crystal & symmetry & case & theory & average distance from each atom to its closest neighbor [Å] & vertical distance between the film's topmost and bottommost nuclei [Å] & smallest interatomic separation [Å] \\
\hline
wurtzite InP & P63mc & (10-10) surface, 14.4 Å film & DFT-PBEsol & 2.512 & 12.51 & 2.443 \\